DFT results

crystal  space group  system  functional  a-axis lattice thermal conductivity [W/mK]  lattice contribution to the b-axis thermal conductivity [W/mK]  κ_lat (c axis) [W/mK]
Mn3(BO3)2  Pnnm  at 300 K  r²SCAN+U  4.3  4.4  4.0